Q: What does optB88-vdW give for S_P (site 2 of 3) in monoclinic In6N2P3Sb [Pm] (1 in 6)?
A: The electronic density of states near the Fermi level (within about 0.4 eV) is 0.165 states/eV per atom.

Task: estimate the DFT-PBEsol result for a (10-11) film of MgSnP (about 8 Å thick (on the ordered crystal's own axes), with Ge for the outermost Sn).
Answer: nearest-neighbor distance averaged over all atoms 2.408 Å, separation of the outermost nuclei along the surface normal 6.296 Å and distance from a substituted site to the nearest host atom in the film 2.267 Å

Q: What does MACE-MPA-0 (machine-learned potential) give for Ni6TiSi2Ge2 [Amm2]?
A: The G_Hill is 62.38 GPa, the E_VRH is 166.1 GPa, the highest Γ-point phonon frequency of the simulation cell is 391.4 cm-1, the mixing enthalpy with respect to P-6m2 Ni6TiGe4 and P-6m2 Ni6TiSi4 is -18.16 meV per atom, the Poisson's ratio from the Hill-averaged bulk and shear moduli is 0.332 and the polycrystalline longitudinal sound velocity is 5.840 km/s.

Q: What does r2SCAN+D3(BJ) give for the orthorhombic PtPd2Cu (001) surface [Cmcm] (3.8 Å film)?
A: The electronic density of states near the Fermi level (within about 0.2 eV) is 1.295 states/eV per atom.

Task: estimate the MACE-MPA-0 (machine-learned potential) result for tetragonal WCoPt2 [I4/mmm].
Answer: E_form -0.2 eV/atom

Q: What does DFT-r2SCAN give for the (10-10) surface of Pt5Ni [P-62m] (12.2 Å film)?
A: The electronic density of states near the Fermi level (within about 0.2 eV) is 1.152 states/eV per atom, the electron spin polarization in an energy window around E_F is -31.84 % and the highest spin magnetic moment among all atomic sites is 1.227 μB.

Q: What does rVV10 give for S substituting for Br in PdSe6Br2 [P-1] (1 in 6)?
A: The substitution energy E_sub is 1.0 eV.

Q: What does GW (G0W0 from r2SCAN) give for cubic ordered Rb0.75K0.25H [Pm-3m]?
A: The computed largest E_g near the Fermi energy is 5.060 eV and the computed energy gap between occupied and unoccupied states is 5.060 eV.

Q: What does DFT-r2SCAN give for Te substituting for S (next to 1 Mo and 2 Nb) in a sheet of NbMoS2Se2 (1 in 12) (remark: doubtful)?
A: The WF is 5.7 eV.

Task: estimate the DFT-PBEsol result for O_F (2-fold site) in monoclinic Zn2SiF8 [C2/m] (1 in 24).
Answer: total spin magnetic moment of the cell 1 μB and highest spin magnetic moment among all atomic sites 0.709 μB

Q: What does DFT (LDA) give for the trigonal YGa3Al2 (10-10) surface [P-3m1] (7.8 Å film)?
A: The WF is 4.5 eV.

Q: What does HSEsol give for the B2 YAl (110) surface (10.1 Å film)?
A: The electronic density of states near the Fermi level (within about 0.2 eV) is 0.397 states/eV per atom.